Calculated properties

crystal, system, theory, remark, stable charge with the Fermi level at the VBM of amorphous InGaZnO4 [e], stable charge with the Fermi level at the CBM of amorphous InGaZnO4 [e]
N on O's site with added F near the interface of amorphous Al2O3 on amorphous InGaZnO4, 6.5 Å into the amorphous InGaZnO4 from interface 1, HSE06, one site in one model; shallow levels aren't counted; includes a wider rearrangement of the stack; its depth differs with its charge, 4, -2
"N_O substitutional defect near the amorphous SiO2–amorphous InGaZnO4 interface, model 2", "z = 1.8 Å into amorphous SiO2, with z = 0 at interface 1", r2SCAN, one site in one model; shallow levels aren't counted, 2, 0.00